Simulation summary

Q: What does GGA-PBEsol give for a (010)-oriented Co6FeGa5 surface in Cmmm, orthorhombic (18.1-Å-thick slab) (remark: doubtful)?
A: The net magnetization is 0.46 μ_B/atom.

Task: estimate the GGA-PBEsol result for the (010) surface of CoPt3Ni3 in Imm2 (5.4 Å film).
Answer: net magnetization 0.75 μ_B/atom

Q: What does PBEsol+SOC give for the (001) surface of NpS in Fm-3m (10.8 Å film)?
A: The net magnetization is 1.65 μ_B/atom.

Task: estimate the SOGGA result for Fe2Hf5Ni2Zr7 in C2, monoclinic.
Answer: net magnetization 0.03 μ_B/atom